First-principles data

| crystal | symmetry | system | functional | remark | formation energy [eV] |
|---|---|---|---|---|---|
| ordered Ge0.5Si0.5C | P3m1 | neutral missing C atom (next to 1 Ge and 3 Si), under -1% of biaxial strain in the (0001) plane, 32-atom cell, from the pure elements | LDA | doubtful: it includes the strain energy of another functional's geometry | 3.5 |
| indium gallium aluminum nitride InGa3Al2N6 | P3m1 | neutral N interstitial, 36-atom cell, from the pure elements | r²SCAN | doubtful: it includes the strain energy of another functional's geometry | 3.6 |